Simulation summary

* GaNi$_4$La$_2$Si$_3$ (space group P$\bar{4}$m2, no. 115), Ga$_\text{Si}^{0}$ (4-fold site), supercell of 30 atoms: r²SCAN average displacement of first-nearest-neighbor atoms away from the defect site 0.091 Å, largest atomic shift in the host crystal 0.091 Å
* TiFePt2 (space group I4/mmm): WC net spin moment 0.63 μB per atom
* ScYSe$_2$ (10$\bar{1}$0) surface (space group P$\bar{3}$m1, no. 164), thickness t = 9.9 Å: HISS electron work function 3.36 eV
* Rb2KNb3O9 (space group P3m1): N12 isotropic shear modulus μ (Hill approximation) 31.10 GPa, E$_{VRH}$ 84.46 GPa, C$_{11}$ 202.3 GPa, C$_{12}$ 66.81 GPa, C$_{13}$ 37.96 GPa, C$_{33}$ 203.1 GPa
* orthorhombic Mo$_2$C (110) surface, thickness t = 7.4 Å: HSE06 electron work function 3.79 eV; vs lab value: Mo2C (phase not stated): work function = 4.74 eV
* Mo$_2$S$_2$SeTe, I$_\text{S}$ (site 1 of 2) in a sheet, 1 out of 12: r2SCAN+SOC (remark: doubtful) electron work function 3.68 eV
* BaNiO3 (space group P6_3mc): HSE06 theoretical maximum gap around the Fermi energy 3.328 eV, theoretical occupied-unoccupied gap 3.328 eV
* Ru$_3$Ba$_4$O$_{10}$ (space group Cmce, no. 64): HSE06 (remark: doubtful: it includes the strain energy of another functional's geometry) heat of formation -1.99 eV/atom
* Ga$_2$InSb$_3$ (110) surface (space group Cmc2$_1$, no. 36), thickness t = 8.6 Å: HISS theoretical electronic band gap 1.64 eV
* BrN3Pb (space group Pnma), (010) face, slab thickness = 8.4 Å: HISS (remark: doubtful: it includes the strain energy of another functional's geometry) γ$_{surf}$ 0.10 J/m^2
* In$_5$Ti$_4$Sc (110) surface (space group P4/mmm, no. 123), thickness t = 8.5 Å: r2SCAN+D3(BJ) γ$_{surf}$ 1.43 J/m^2
* ZrHf$_2$Al$_4$C$_6$ (space group R3m, no. 160), V$_\text{C}^{0}$ (site 3 of 6), relative to the pure elements, supercell of 52 atoms: HSE06 (remark: doubtful: it includes the strain energy of another functional's geometry) ΔE$_f$ 0.86 eV
* Ir$_2$LaSi$_2$ (space group Fmmm, no. 69): r²SCAN unit cell dimension a 5.845 Å, lattice parameter b 5.843 Å, unit-cell parameter c 10.34 Å, calculated density 10.90 g cm⁻³, average nearest-neighbor distance ⟨d$_{NN}$⟩ 2.575 Å, average distance between La and its 16 nearest neighbours 3.261 Å
* Ta2Mn (space group I4/mmm), (001) surface, 19.3 Å film: r²SCAN electron work function 4.38 eV
* Cu$_3$Sr (space group R$\bar{3}$m, no. 166): r²SCAN heat of formation -0.07 eV/atom
* tetragonal double perovskite WZnSr$_2$O$_6$, K$_\text{Sr}$, 1 out of 6: r²SCAN unit cell dimension a 5.566 Å, unit-cell parameter c 8.017 Å, mean distance between the dopant and its 12 nearest neighbours 2.843 Å, atomic volume change ΔΩ/Ω$_0$ -0.483 %